With SOGGA11, we obtain for trigonal Pb2SSe3Zn2 in P3m1 a volume of 31 Å³/atom.

Calculations on trigonal Mo2Se3Te5W2 in P3m1 with rev-vdW-DF2 yield a volume of 23 Å³/atom.

With r2SCAN, we obtain for MgAl2Se4 in Aem2 a volume of 25 Å³/atom.

With r2SCAN, we obtain for tetragonal NiTa3W2 in P4/mmm a volume of 16 Å³/atom.